First-principles data

When Ba₃SrGa₄Si₄ (P6̄m2, hexagonal) is calculated with DFT (LDA) (remark: doubtful: it includes the strain energy of another functional's geometry), the formation energy referenced to the P6̄m2 phases of SrGaSi and BaGaSi is 5.921 meV/atom.